Simulation summary

| Compound | Space group | Functional | Re ε$_r$ at 633 nm wavelength | Imaginary part of the dielectric function at 633 nm |
|---|---|---|---|---|
| CaAg$_6$Ga$_2$ | #123 | r2SCAN meta-GGA | -17 | 9.9 |